* cubic NiSi2 (Fm-3m), substitutional La impurity at the Si site (La_Si): r2SCAN meta-GGA Bader charge of La 1.15 e, magnetic moment of La 0 μB, relaxation volume 26.0 Å³, shortest La-Ni distance 2.58 Å, shortest La-Si distance 2.86 Å
* an extra La atom in amorphous GeO2, charge 0, mean over cells' lowest sites: r2SCAN meta-GGA (remark: a learned potential made the glass; charge or spin leaves the guest in some cells) Bader charge of La 2.27 e, net spin moment 1 μB
* La atom inserted into amorphous SrTiO3, charge state +3, averaged over the lowest-energy site in each cell: r2SCAN meta-GGA (remark: a learned potential made the glass) Bader charge of La 2.19 e, net spin moment 0.0 μB
* La atom inserted into amorphous Ti35Al15N50, largest interstitial voids as initial sites, relaxed, arithmetic mean over sites: r2SCAN meta-GGA (remark: a learned potential made the glass) Bader charge of La (at rest) 1.74 e, Bader volume of La (at rest) 18.7 Å³, magnetic moment of La (at rest) 0 μB, distance from La to its nearest atom (at rest) 2.38 Å
* La atom inserted into amorphous Zr41Si11N48, largest interstitial voids as initial sites, relaxed, arithmetic mean over sites: r2SCAN meta-GGA (remark: a learned potential made the glass) Bader charge of La (at the easiest hop's saddle) 1.62 e, Bader volume of La (at the easiest hop's saddle) 21.8 Å³, magnetic moment of La (at the easiest hop's saddle) 0 μB, distance from La to its nearest atom (at the easiest hop's saddle) 2.31 Å
* cubic RuSi (Pm-3m), La diffusion by exchange with a vacancy, on the Si sublattice, in a pair with one Si vacancy: r2SCAN meta-GGA Bader charge of La (in the lowest state) 1.04 e, magnetic moment of La (in the lowest state) 0 μB, relaxation volume (in the lowest state) 11.8 Å³, shortest La-Ru distance (in the lowest state) 2.64 Å, shortest La-Si distance (in the lowest state) 3.01 Å